Computed values

[HSE06] Sc₂SnZn₂ in #127, neutral Sc-on-Zn antisite defect (Sc_Zn), 30-atom cell: D(E) averaged from about 0.4 eV below to about 0.4 eV above E_F = 0.381 states/eV per atom
[r²SCAN] (100) BiSbTi₂Zr₂ surface in #107, 7.9 Å film: surface energy σ = 1.59 J/m2
[r²SCAN] (100) AuBaMg₂Pt surface in #107, 8.7 Å film: mean nearest-neighbour (NN) spacing = 2.782 Å, film thickness measured between the outermost atomic centers = 6.603 Å, separation of the closest pair of atoms = 2.590 Å
[EAM (force field)] (112̄0) AgCu₄Pt₂ surface in #160, 4.0 Å film: surface energy σ = 2.08 J/m2
[PBEsol] (112̄0) C₃OTi₄ surface in #166, 6.1 Å film: D(E) averaged from about 0.2 eV below to about 0.2 eV above E_F = 0.570 states/eV per atom
[r2SCAN+rVV10] Ca2PbBr6, neutral Br vacancy (next to 1 Ca and 2 Pb) in a sheet, 27-atom cell: total spin moment per cell = 1 Bohr magnetons, maximum atom-resolved spin moment = 0.184 Bohr magnetons
[HSE06] Hf3Zr3C2N4 in P3m1, neutral Zr vacancy (site 1 of 3), 36-atom cell, from the pure elements (remark: doubtful: it includes the strain energy of another functional's geometry): E_form = 5.54 eV
[vdW-DF2] HfPd₃ in #221 (remark: doubtful: the average over energy may be far from the value at the Fermi level itself, and can even change the other way): D(E) averaged from about 0.4 eV below to about 0.4 eV above E_F = 0.800 states/eV per atom
[r2SCAN+rVV10] BeCN2 in I-4m2, (100) surface, 14.8 Å film: EA = 2.10 eV
[r²SCAN] calcium orthostannate in #55, Y replacing Ca (Y_Ca), 1 in 8: lattice parameter a = 5.754 Å, unit cell dimension b = 9.701 Å, c-axis length = 3.304 Å, average nearest-neighbor distance at the 7-coordinate dopant site = 2.372 Å, relative change in volume per atom = 1.177 %
[LDA] Ni8SnAs2 in P-1, (100) surface, 4.1 Å film: computed bandgap = 0.00 eV
[r²SCAN] half-Heusler MnRhSb, In replacing Sb (In_Sb), 1 in 8: lattice parameter a = 6.109 Å, average nearest-neighbor distance at the 4-coordinate dopant site = 2.685 Å, relative change in volume per atom = 0.429 %
[MS-B86bl] (101̄0) Ga₃NiSi₂Y₃ surface in #189, 11.8 Å film (remark: doubtful: it includes the strain energy of another functional's geometry): surface energy σ = 1.03 J/m2
[r²SCAN] (100) As₃CuGe₂ surface in #44, 5.9 Å film: D(E) averaged from about 0.2 eV below to about 0.2 eV above E_F = 0.415 states/eV per atom
[r²SCAN] Ba₃MnO₆Sb₂ in #147, K replacing Ba (K_Ba) (9-fold site), 1 in 9: D(E) averaged from about 0.4 eV below to about 0.4 eV above E_F = 0.186 states/eV per atom, spin polarization near the Fermi level = 16.22 %, total spin moment per cell = 12.64 Bohr magnetons, maximum atom-resolved spin moment = 4.260 Bohr magnetons
[PBEsol] (001) In₂O₅V surface in #63, 5.1 Å film: surface energy σ = 1.06 J/m2
[HSE06] Ag₄AsK₄P₃Rb₄ in #8: calculated density = 3.705 g/cm3, mean nearest-neighbour (NN) spacing = 2.945 Å, lattice parameter a = 12.69 Å, unit cell dimension b = 12.23 Å, c-axis length = 7.884 Å, angle between the a and c axes of the conventional cell = 126.4 deg
[AM05] Co₂Ni₂Pd, (10-11) film, about 9 Å thick (on the ordered crystal's own axes), with Pt for the outermost Pd: work function Φ = 4.52 eV
[r²SCAN] CsKMg₂Sb₂ in #99: elastic modulus C33 = 20.91 GPa, elastic modulus C44 = 6.80 GPa, ν_VRH = 0.242, longitudinal acoustic velocity (polycrystalline average) = 3.050 km s⁻¹, polycrystalline transverse sound velocity = 1.779 km s⁻¹, θ_D from the mean sound velocity = 179.4 K
[vdW-DF3-opt1] (101̄1) AuCa₄Pd₂ surface in #166, 12.7 Å film: work function Φ = 2.91 eV
[PBEsol] N₅Zr₆ in #12: enthalpy of formation = -1.81 eV atom⁻¹
[rVV10] Hf₃S₂Se₈Ta₂ in #8, neutral vacant Ta site (Va_Ta) (next to 1 S and 5 Se), 30-atom cell (remark: doubtful: it relaxed to a cell whose proportions differ from the given one's by over 8%): D(E) averaged from about 0.4 eV below to about 0.4 eV above E_F = 0.281 states/eV per atom
[PBEsol] CrRu2Zn in P4/mmm: elastic modulus C33 = 284.8 GPa, elastic modulus C44 = 139.1 GPa, ν_VRH = 0.344
[PBEsol] Ti4Fe5Ga in P4/mmm, (110) surface, 8.2 Å film: surface energy σ = 2.66 J/m2